First-principles data

compound & space group & case & method & result \\
\hline
AlMo$_{4}$C$_{3}$ & P6$_{3}$/mmc, #194 & cell parameters taken from Nb$_{4}$AlC$_{3}$ & r2SCAN meta-GGA & mean distance to the nearest neighbour 2.253 Å; mean distance from the Mo site to its first shell of neighbours 2.186 Å \\
ordered RuGe$_{0.5}$Si$_{0.5}$ & Pmc2$_{1}$, #26 & cell parameters taken from Ni$_{2}$GeSi & DFT (PBEsol) & mean distance to the nearest neighbour 2.359 Å; mean distance from the Ru site to its 10 nearest neighbours 2.511 Å \\
TlInBi2F8 & Cm & +1% uniaxial strain along [100], other dimensions held & DFT (PBE) & mean distance to the nearest neighbour 2.303 Å; shortest distance from F to its first shell of neighbours 2.164 Å; longest distance from F to its first shell of neighbours 2.482 Å \\
VP$_{2}$ (vanadium diphosphide) & C2/m, #12 & cell parameters taken from WP$_{2}$ & DFT (PBEsol) & mean distance to the nearest neighbour 2.410 Å; mean distance from the V site to its 11 nearest neighbours 2.652 Å \\